DFT results

Q: What does isotropic Eliashberg theory in PBEsol give for Li3La2Ni2 in Cmmm?
A: The superconducting transition temperature from isotropic Eliashberg theory is 1.6 K.

Task: estimate the isotropic Eliashberg theory in PBEsol result for La4Mg in I4/m.
Answer: superconducting transition temperature from isotropic Eliashberg theory 7.1 K

Q: What does isotropic Eliashberg theory in r²SCAN give for rock-salt lanthanum monoselenide?
A: The superconducting transition temperature from isotropic Eliashberg theory is 0.6 K.
Measurements on it find a superconducting temperature of 1.02 K (NaCl type).

Task: estimate the isotropic Eliashberg theory in PBEsol result for NiZnGa in P42/mmc.
Answer: superconducting transition temperature from isotropic Eliashberg theory 0.0 K